First-principles data

Q: What does DFT-r2SCAN give for K2ZrO3 in Cmc21?
A: The magnetization M is 0.00 μB/atom.